Compound	System	Theory	Remark	E<sub>seg</sub> relative to a substitutional site in bulk TaN (negative if bound) [eV]
aluminum substituted for tantalum at the (10-11) twin boundary in WC-structured TaN	solute on the Ta site 1.0 Å away from the interface plane, boundary area of 0.90 nm² per solute atom	r2SCAN	not checked against measurements	-0.68